[HSE06-D3(BJ)//r2SCAN+rVV10] clean MgO(100), etch step CH3Cl(g) → CH3 (on 1 O) + Cl (on 1 Mg) (CH3Cl breaking its C-Cl bond), 1.41 nm² cell (remark: not checked against measurements): E(TS) − E(adsorbed reactants) = 1.83 eV, transition-state energy minus the sum of the isolated reactant energies = 1.36 eV, activation energy of the reverse reaction = 1.85 eV, overall activation barrier ΔE‡ (largest uphill difference between any state and a subsequent one) = 1.83 eV
[RPBE//r2SCAN+rVV10] α-AlF3 (11-20), ligand transfer F* + Al(CH3)3 → CH3* + AlF(CH3)2, which hands CH3 to a top Al atom (originally bonded to 5 F), 1.39 nm² cell (remark: r2SCAN+rVV10 missed its lab check on barriers; a higher saddle may lie on the way): forward activation barrier starting from the adsorbed reactant = 0.13 eV, relative energy of the transition state, with the separated reactants as zero = -0.53 eV, energy barrier of the back reaction from the adsorbed products = 0.40 eV, effective activation energy Ea,eff (largest uphill climb from any state to a later one, desorption included) = 0.71 eV
[rev-vdW-DF2//r2SCAN+rVV10] 2×1-reconstructed Si(001) with rebonded SB steps, otherwise H-terminated, reaction CH3* + H* → CH4(g) (recombinative desorption) at two neighbouring rebonded atoms at a step's foot (Ge-CH3 and Ge-H), 4.73 nm² cell (remark: r2SCAN+rVV10 missed its lab check on barriers; a state with two lone dangling bonds may have a lower, spin-polarized form): activation energy = 2.22 eV, reverse barrier height with respect to the products in their adsorbed state = 1.16 eV
[rev-vdW-DF2//r2SCAN+rVV10] a-SiO2 with 4.1 OH/nm², reaction O-H* + O-Hf(NEtMe)3* → (O)2Hf(NEtMe)2* + HNEtMe (later ligand exchange; following O-H* + Hf(NEtMe)4 → O-Hf(NEtMe)3* + HNEtMe; the grafted Hf is bonded to one O of the surface), 1.45 nm² cell (remark: r2SCAN+rVV10 missed its lab check on barriers; may be largely strain; one patch of a glass that a learned potential made): activation energy = 0.10 eV, reverse barrier height with respect to the products in their adsorbed state = 0.75 eV, maximum uphill energy along the full pathway through desorption, from any state to any later one = 0.53 eV